Relaxed structures from a DFT study of an O vacancy near the interface of HfO2/SiO2 on Si(001) (model 2)

They can include metastable forms and reference structures, such as a clean host or a free molecule. Learned potentials proposed many of the starting structures, and made any amorphous part.

A reaction's end (H6Hf33O130Si122), relaxed in HSE06:
291
Lattice="10.8885 0 0 0 10.8885 0 -0.2638 -0.329 39.0348" pbc="T T T"
O 7.934 7.974 0.237
O 2.714 8.071 0.306
O 2.65 2.577 0.394
Si 1.629 6.893 0.632
Si 9.002 9.165 0.591
Si 7.344 1.62 0.67
Si 6.817 6.874 0.708
Si 1.561 1.421 0.759
Si 8.951 3.431 0.767
Si 3.734 3.709 0.829
Si 3.821 9.187 0.78
Si 10.753 8.016 1.773
Si 5.447 2.515 1.883
Si 8.002 5.233 1.946
Si 10.753 2.522 1.99
Si 2.6 5.308 2.098
Si 5.346 8.026 2.113
Si 2.647 10.726 2.073
Si 8.073 10.749 2.071
Si 9.438 6.632 3.235
Si 4.072 1.203 3.341
Si 1.193 9.336 3.295
Si 9.496 1.14 3.419
Si 1.186 3.937 3.371
Si 6.669 3.91 3.354
Si 3.998 6.626 3.437
Si 6.676 9.43 3.429
Si 8.072 2.545 4.687
Si 2.641 2.572 4.663
Si 10.737 5.306 4.71
Si 2.577 8.006 4.693
Si 8.089 7.998 4.659
Si 5.338 5.245 4.76
Si 10.815 10.67 4.76
Si 5.325 10.752 4.79
Si 1.301 1.189 6.046
Si 6.721 6.641 6.046
Si 6.716 1.219 6.095
Si 3.959 3.909 6.101
Si 9.398 3.919 6.064
Si 1.236 6.645 6.067
Si 9.421 9.332 6.09
Si 3.937 9.363 6.077
Si 10.8 2.55 7.385
Si 2.596 5.293 7.434
Si 8.05 5.281 7.427
Si 5.326 7.989 7.398
Si 2.61 10.725 7.449
Si 8.057 10.717 7.432
Si 5.35 2.568 7.452
Si 10.781 7.984 7.452
Si 3.981 1.196 8.784
Si 9.438 1.199 8.764
Si 1.235 3.92 8.774
Si 6.698 3.948 8.816
Si 9.41 6.62 8.795
Si 3.962 6.658 8.797
Si 6.688 9.336 8.77
Si 1.251 9.354 8.808
Si 2.62 2.578 10.114
Si 8.118 2.597 10.134
Si 8.044 7.974 10.144
Si 5.324 10.694 10.111
Si 10.748 10.694 10.136
Si 5.319 5.309 10.164
Si 10.759 5.262 10.152
Si 2.607 8.007 10.196
Si 1.237 1.199 11.413
Si 6.733 1.18 11.373
Si 3.948 3.95 11.503
Si 1.201 6.619 11.524
Si 6.689 6.647 11.547
Si 9.408 9.306 11.518
Si 3.991 9.381 11.547
Si 9.445 3.944 11.592
Si 5.391 2.531 12.699
Si 2.561 -0.107 12.804
Si 8.026 10.721 12.773
Si -0.02 2.528 12.861
Si 2.549 5.278 12.898
Si 10.713 7.926 12.942
Si 5.368 8.033 12.927
Si 8.022 5.291 12.956
Si 9.433 1.141 14.084
Si 3.96 1.321 14.06
Si 6.63 3.826 14.195
Si 3.926 6.677 14.216
Si 1.243 9.375 14.16
Si 1.305 3.815 14.342
Si 6.704 9.498 14.275
Si 9.299 6.631 14.44
Si 4.921 4.916 15.35
Si 8.239 2.6 15.428
Si 3.369 3.135 15.447
H 9.207 3.742 15.459
Si 2.856 8.343 15.508
Si 10.602 10.555 15.456
Si 5.007 10.681 15.452
Si 10.772 5.168 15.615
Si 8.263 8.462 15.697
O 4.01 9.449 15.755
O 1.089 6.225 15.995
O 9.516 9.459 16.034
H 0.323 0.352 16.629
H 5.299 5.206 16.761
O 5.189 0.492 16.924
O 8.132 2.049 16.974
O 3.799 2.72 17.006
O 2.358 8.069 17.048
O 10.415 4.695 17.153
O 7.518 8.357 17.173
H 9.842 3.959 17.36
Si 1.402 6.832 17.442
Si 4.696 1.707 17.889
O 0.034 7.356 18.118
Si 7.638 1.506 18.428
O 2.193 5.755 18.379
O 7.619 -0.131 18.46
O 6.119 2.11 18.599
Si 7.608 9.145 18.593
O 3.638 1.43 19.108
O 4.104 7.299 19.109
O 8.936 8.625 19.369
O 4.127 9.876 19.357
O 8.682 2.05 19.541
Si 10.374 7.885 19.532
Si 3.118 6.132 19.647
O 6.39 8.61 19.551
Si 4.809 8.513 19.882
Si 3.654 0.267 20.195
O 4.123 5.021 20.226
O 0.608 8.742 20.247
O 9.968 6.588 20.483
O 10.51 3.761 20.575
O 6.727 5.786 20.708
Si 9.685 2.365 20.807
O 2.059 6.546 20.835
O 2.246 -0.142 20.933
O -0.136 1.107 20.962
Si 5.392 5.054 21.242
O 4.62 0.619 21.424
O 4.26 8.37 21.42
Hf 8.24 6.706 21.589
O 5.609 3.521 21.662
Hf 1.981 8.473 21.683
Hf 0.236 5.24 21.801
O 7.018 10.464 21.783
Si 1.03 0.511 21.9
O 8.816 2.389 22.181
O 9.092 8.636 22.258
Si 5.679 0.183 22.52
O 6.809 7.909 22.599
O 9.16 5.449 22.698
Si 7.674 9.305 22.712
O 0.699 9.981 22.668
O 5.054 5.706 22.755
O 1.638 1.572 22.908
O 0.585 7.318 22.933
O -0.028 3.763 23.1
O 2.033 5.001 23.099
O 6.024 1.456 23.474
O 2.917 8.147 23.496
Hf 5.401 3.536 23.596
Hf 4.92 7.695 23.603
O 5.343 9.931 23.649
Hf 9.105 3.288 23.92
Hf 10.406 8.808 24.008
Hf 1.605 3.176 24.112
O 8.016 9.929 24.165
O 3.678 2.822 24.307
O 7.197 3.954 24.265
Hf 1.977 6.527 24.447
O 8.986 7.669 24.947
Hf 6.658 0.377 25.244
O -0.141 2.382 25.189
O 3.83 6.528 25.163
O 8.26 1.827 25.256
O 6.151 7.495 25.255
O 0.681 5.199 25.366
O 0.038 10.207 25.413
O 0.677 7.796 25.58
O 5.228 4.365 25.852
O 9.103 4.462 25.888
O 2.031 3.28 26.132
Hf 9.997 6.312 26.118
O 5.826 1.953 26.155
Hf 9.802 0.803 26.285
Hf 3.925 2.747 26.41
Hf 7.174 3.586 26.393
Hf 7.546 8.543 26.372
O 5.688 10.028 26.439
O 8.2 10.481 26.569
Hf 5.187 6.291 26.752
Hf 0.22 3.676 27.016
O 3.09 8.798 27.215
Hf 1.191 9.394 27.152
O 3.352 0.981 27.271
O 9.001 7.556 27.447
O 6.85 5.217 27.522
O 9.735 2.295 27.672
O 6.326 7.764 27.798
O 0.073 0.037 27.875
O 10.69 5.505 27.863
Hf 4.48 10.133 28.128
O 3.843 6.212 28.245
O 7.241 2.79 28.303
O 3.868 3.514 28.313
O 1.108 2.707 28.533
O 0.752 7.968 28.457
O 6.459 10.127 29.069
Hf 2.905 1.907 29.177
O 2.317 10.004 29.208
Hf 9.924 7.099 29.287
Hf 2.724 7.724 29.275
O 4.604 0.838 29.442
Hf 10.52 1.358 29.447
Hf 7.166 4.485 29.518
Hf 6.606 1.267 29.576
O 4.477 8.605 29.613
O 8.617 0.76 29.663
O 8.868 5.434 29.757
Hf 6.431 8.14 29.826
Hf 4.137 4.797 30.006
O 5.94 6.035 29.975
O 8.562 8.425 30.053
O 5.647 3.201 30.258
O 1.519 1.24 30.49
O 2.722 6.049 30.526
O 2.896 3.286 30.806
O 10.505 10.481 30.815
O 10.5 2.829 31.036
O -0.165 6.416 30.998
O 1.803 8.218 31.097
Hf 1.637 10.186 31.196
Hf 8.525 10.309 31.262
O 7.846 3.784 31.359
O 6.997 1.098 31.514
Hf 9.697 4.695 31.573
O 6.794 9.149 31.666
Hf 1.386 2.719 32.022
O 4.96 4.763 32.133
O 3.375 10.369 32.083
Hf 6.132 2.877 32.315
Hf 1.542 6.519 32.258
O 0.793 4.569 32.484
O 5.335 7.446 32.656
O 1.148 0.754 32.925
O 4.655 1.636 32.851
Si 6.181 8.745 33.127
Si 4.732 6.011 33.178
O 8.845 10.342 33.237
Si 4.195 0.159 33.28
O 9.007 5.344 33.288
O 3.162 6.207 33.372
O 0.572 7.577 33.612
O 5.342 9.987 33.731
O 6.532 3.316 34.188
O 7.392 8.434 34.166
Si 1.686 0.935 34.444
O 1.593 2.626 34.408
O 5.598 5.754 34.505
O 3.176 0.366 34.567
Si 8.539 9.531 34.607
Si 9.235 5.129 34.858
O 10.19 3.808 35.026
Si 0.022 7.63 35.11
Si 6.381 4.533 35.215
O 9.905 8.897 35.226
O 10.011 6.357 35.531
Si 0.797 3.562 35.554
O 0.779 0.399 35.656
O 7.867 4.956 35.687
O 1.618 4.9 35.803
O 7.899 10.38 35.849
O 1.309 7.534 36.131
O 5.479 4.261 36.526
Si 1.914 6.168 36.782
O 0.726 2.655 36.887
Si 0.24 1.113 37.019
O 3.531 6.175 36.972
O 9.531 1.05 37.115
Si 8.346 -0.038 37.325
Si 4.674 5.181 37.577
O 7.128 0.673 38.15
O 1.133 5.892 38.191
O 8.972 9.628 38.211
O 0.861 0.452 38.348
H 9.061 3.487 38.416
O 5.742 6.053 38.42
O 3.935 4.106 38.505
H 4.185 9.451 38.605

A reaction's end (H4Hf33O129Si122), relaxed in HSE06:
288
Lattice="10.8885 0 0 0 10.8885 0 -0.2638 -0.329 39.0348" pbc="T T T"
O 7.958 7.966 0.227
O 2.735 8.056 0.301
O 2.678 2.565 0.385
Si 1.646 6.883 0.63
Si 9.023 9.159 0.584
Si 1.586 1.412 0.748
Si 7.362 1.612 0.672
Si 6.84 6.866 0.698
Si 8.973 3.42 0.76
Si 3.757 3.7 0.825
Si 3.844 9.173 0.768
Si 10.773 8.007 1.768
Si 5.469 2.505 1.883
Si 8.025 5.223 1.934
Si 10.778 2.51 1.978
Si 2.619 5.295 2.092
Si 5.369 8.014 2.103
Si 2.671 10.713 2.059
Si 8.094 10.739 2.069
Si 9.461 6.617 3.225
Si 4.094 1.184 3.333
Si 6.698 3.899 3.347
Si 1.22 9.322 3.284
Si 9.525 1.128 3.409
Si 1.208 3.92 3.363
Si 4.025 6.61 3.425
Si 6.698 9.413 3.422
Si 8.111 7.98 4.648
Si 8.104 2.534 4.678
Si 2.664 2.552 4.652
Si 5.365 5.23 4.748
Si 10.759 5.288 4.7
Si 2.604 7.989 4.679
Si 10.843 10.656 4.748
Si 5.345 10.73 4.784
Si 1.329 1.169 6.038
Si 1.265 6.625 6.048
Si 6.747 6.621 6.038
Si 6.746 1.201 6.074
Si 3.989 3.887 6.083
Si 9.429 3.903 6.067
Si 3.959 9.336 6.075
Si 9.447 9.315 6.072
Si 5.383 2.546 7.43
Si 10.832 2.525 7.385
Si 2.624 5.267 7.41
Si 8.074 5.266 7.425
Si 5.352 7.961 7.395
Si 10.809 7.965 7.426
Si 2.633 10.704 7.444
Si 8.084 10.7 7.411
Si 4.027 1.169 8.762
Si 9.458 1.173 8.755
Si 1.284 3.893 8.764
Si 6.727 3.916 8.806
Si 3.988 6.613 8.785
Si 9.442 6.615 8.778
Si 1.261 9.332 8.794
Si 6.716 9.323 8.751
Si 2.682 2.543 10.099
Si 8.141 2.565 10.131
Si 10.787 5.237 10.114
Si 8.08 7.981 10.126
Si 5.369 10.682 10.105
Si 10.748 10.66 10.136
Si 5.338 5.253 10.162
Si 2.632 7.981 10.156
Si 1.275 1.165 11.361
Si 6.77 1.154 11.404
Si 4.019 3.861 11.541
Si 1.225 6.596 11.471
Si 6.726 6.624 11.482
Si 4.019 9.35 11.499
Si 9.483 3.92 11.558
Si 9.387 9.317 11.563
Si 0.045 2.505 12.802
Si 5.479 2.46 12.818
Si 2.577 5.24 12.819
Si 2.585 10.739 12.751
Si 8.048 5.284 12.896
Si 10.728 7.889 12.891
Si 5.416 8.009 12.853
Si 8.027 10.752 12.891
Si 3.966 1.192 14.097
Si 9.51 1.228 14.143
Si 4.008 6.597 14.076
Si 1.25 9.335 14.083
Si 1.328 3.838 14.286
Si 6.796 3.819 14.265
Si 6.632 9.442 14.322
Si 9.332 6.599 14.389
Si 4.968 4.866 15.297
Si 2.748 8.08 15.348
Si 3.39 3.083 15.395
Si 10.645 10.523 15.427
Si 10.344 4.707 15.46
Si 8.611 2.882 15.558
Si 4.809 10.444 15.565
Si 8.272 8.421 15.667
O 9.517 9.44 15.945
O 3.792 9.206 15.955
O 1.912 7.212 16.456
H 0.401 0.218 16.636
H 5.223 5.218 16.723
O 0.144 5.149 16.886
O 5.036 0.328 16.992
O 8.306 2.141 17.003
O 3.824 2.673 16.951
O 7.568 8.318 17.16
Si 1.046 6.33 17.488
Si 4.689 1.66 17.862
O -0.003 7.341 18.187
O 7.66 -0.128 18.37
Si 7.702 1.521 18.38
O 6.154 2.074 18.459
O 2.087 5.585 18.494
Si 7.583 9.15 18.557
O 3.89 7.399 18.996
O 3.664 1.509 19.134
O 4.036 9.934 19.339
O 6.284 8.643 19.428
O 8.869 8.624 19.41
O 8.647 2.025 19.592
Si 3.044 6.171 19.647
Si 10.325 7.911 19.577
Si 4.708 8.547 19.795
Si 3.624 0.327 20.202
O 4.151 5.169 20.229
O 0.555 8.79 20.27
O 9.943 6.616 20.544
O 10.463 3.81 20.576
O 6.756 5.816 20.749
Si 9.651 2.406 20.832
O 2.215 -0.078 20.936
O 1.999 6.574 20.852
O 10.735 1.167 21.021
Si 5.393 5.122 21.265
O 4.217 8.36 21.349
O 4.605 0.638 21.428
O 5.561 3.574 21.657
Hf 8.245 6.715 21.673
Hf 1.957 8.509 21.679
Hf 0.24 5.259 21.815
O 7.007 10.485 21.769
Si 1.022 0.558 21.933
O 8.779 2.452 22.203
O 9.09 8.663 22.278
Si 5.67 0.201 22.515
O 6.803 7.948 22.612
Si 7.672 9.344 22.711
O 0.694 10.018 22.686
O 9.185 5.455 22.779
O 5.064 5.755 22.782
O 1.661 1.589 22.953
O 0.576 7.358 22.952
O -0.004 3.742 23.072
O 2.033 5.037 23.112
O 6.021 1.477 23.468
O 2.916 8.179 23.481
Hf 5.404 3.554 23.596
Hf 4.917 7.735 23.616
O 5.326 9.946 23.634
Hf 9.12 3.352 23.93
Hf 10.407 8.853 24.024
Hf 1.615 3.212 24.127
O 8.011 9.984 24.157
O 3.682 2.854 24.318
O 7.194 3.992 24.266
Hf 1.97 6.571 24.453
O 8.978 7.719 24.96
Hf 6.676 0.427 25.246
O -0.131 2.434 25.211
O 3.821 6.581 25.176
O 8.268 1.876 25.266
O 6.148 7.535 25.265
O 0.66 5.239 25.353
O 0.045 10.253 25.425
O 0.675 7.837 25.594
O 5.225 4.409 25.857
O 9.095 4.507 25.905
O 5.828 1.998 26.146
O 2.043 3.35 26.146
Hf 9.99 6.355 26.125
Hf 9.809 0.851 26.296
Hf 3.93 2.788 26.42
Hf 7.172 3.631 26.394
Hf 7.538 8.588 26.387
O 5.7 10.073 26.438
O 8.211 10.523 26.569
Hf 5.182 6.33 26.758
Hf 0.226 3.721 27.028
O 3.097 8.834 27.22
Hf 1.198 9.437 27.163
O 3.356 1.018 27.274
O 6.847 5.257 27.53
O 8.995 7.594 27.461
O 9.743 2.339 27.687
O 6.316 7.804 27.806
O 0.081 0.08 27.883
O -0.189 5.553 27.866
Hf 4.489 10.165 28.13
O 7.243 2.825 28.302
O 3.877 3.547 28.325
O 3.843 6.246 28.254
O 1.118 2.747 28.54
O 0.756 8.01 28.468
O 6.467 10.158 29.07
Hf 2.912 1.939 29.183
O 2.323 10.042 29.21
Hf 9.929 7.135 29.295
Hf 2.729 7.757 29.282
O 4.614 0.871 29.442
Hf 10.526 1.396 29.455
Hf 7.173 4.518 29.52
Hf 6.616 1.299 29.576
O 4.48 8.642 29.622
O 8.625 0.792 29.664
O 8.877 5.466 29.759
Hf 6.432 8.172 29.837
Hf 4.144 4.828 30.015
O 5.947 6.068 29.983
O 8.565 8.458 30.064
O 5.657 3.231 30.261
O 1.525 1.274 30.495
O 2.728 6.081 30.532
O 2.905 3.316 30.815
O 10.512 10.513 30.817
O 10.506 2.861 31.044
O -0.159 6.45 31.006
O 1.811 8.251 31.104
Hf 1.644 10.219 31.2
Hf 8.533 10.338 31.264
O 7.855 3.815 31.36
O 7.006 1.127 31.515
Hf 9.704 4.728 31.578
O 6.795 9.184 31.67
Hf 1.393 2.749 32.029
O 4.968 4.79 32.138
O 3.386 10.402 32.081
Hf 6.142 2.904 32.316
Hf 1.551 6.548 32.264
O 0.801 4.6 32.489
O 5.345 7.471 32.657
O 1.154 0.775 32.923
O 4.669 1.662 32.86
Si 6.188 8.771 33.131
Si 4.741 6.038 33.182
O 8.859 10.361 33.239
Si 4.205 0.185 33.283
O 9.015 5.37 33.295
O 3.172 6.235 33.377
O 0.585 7.602 33.621
O 5.347 10.009 33.739
O 6.555 3.343 34.184
O 7.402 8.454 34.164
Si 1.691 0.953 34.441
O 1.596 2.644 34.405
O 5.609 5.779 34.508
O 3.182 0.389 34.568
Si 8.552 9.547 34.607
Si 9.243 5.15 34.865
O 10.194 3.825 35.031
Si 0.035 7.648 35.119
Si 6.394 4.555 35.213
O 9.915 8.914 35.231
O 10.025 6.374 35.538
O 0.781 0.413 35.648
Si 0.802 3.577 35.556
O 7.875 4.982 35.695
O 1.627 4.912 35.798
O 7.91 10.394 35.848
O 1.322 7.546 36.14
O 5.485 4.266 36.516
Si 1.925 6.176 36.783
O 0.735 2.665 36.886
Si 0.251 1.121 37.016
O 3.542 6.177 36.975
O 9.543 1.056 37.123
Si 8.361 -0.036 37.326
Si 4.687 5.182 37.573
O 7.139 0.668 38.152
O 1.143 5.887 38.188
O 8.989 9.627 38.206
O 0.883 0.451 38.335
H 9.078 3.474 38.407
O 5.762 6.052 38.41
O 3.957 4.104 38.504
H 4.206 9.432 38.59
